Simulation summary

compound  symmetry  functional  incompressibility [GPa]
Ti6Al2PN  C2/m  SevenNet-0 (machine-learned potential)  117